First-principles data

the gas-phase reaction InH2(NiPr2) → InH3 + iPrN=CMe2 was studied in PBE0-D3(BJ) (remark: not checked against measurements), where its activation enthalpy at 298 K (one step) equals 115.9 kJ/mol and its activation entropy at 298 K and 1 bar (one step) equals -7 J/(mol K). Within RPBE, the hcp Ru(0001) / Rh2Si-terminated MnP-type RhSi(101) junction (listed from the bottom up, matched at 12:3 surface cells, strained by up to 2.1%, close-packed rows parallel) (remark: the same calculation in r2SCAN missed its lab check; an idealized interface) is found to have a work of adhesion (between the lower Ru and the upper RhSi) of 3.04 J/m². A Ga atom (neighbours O at 1.89, 1.89, 1.99, 2.04 and 2.06 Å; nearest metal Ga at 2.82 Å; 2.1 Å from the defect) at an O vacancy holding one H (charge 0; as H on metal; the missing O was bonded to 2 Ga and 2 Zn; nearest metals Ga at 1.9 Å, Zn at 2.1 Å, Ga at 2.1 Å, Zn at 3.2 Å and Ga at 3.2 Å) in amorphous gallium zinc oxide with an atomic Ga:Zn ratio of 2:1 was studied in LAK on r²SCAN geometries (remark: not checked against measurements; a learned potential made the glass; the isotropic part lacks core polarization; this form is never the stable one in HSE06), where its isotropic ⁶⁹Ga hyperfine coupling equals 51.1 MHz, its principal ⁶⁹Ga hyperfine value (smallest in size) equals 46.6 MHz, its principal ⁶⁹Ga hyperfine value (middle in size) equals 47.2 MHz and its principal ⁶⁹Ga hyperfine value (largest in size) equals 59.6 MHz. the gas-phase dissociative ionization e⁻ + SiH2(NHMe2) → SiH2 + HNMe2⁺ + 2 e⁻ was studied in B2GP-PLYP-D3(BJ)//ωB97X-D3(BJ) (remark: not checked against measurements), where its thermochemical threshold energy at 0 K equals 9.60 eV.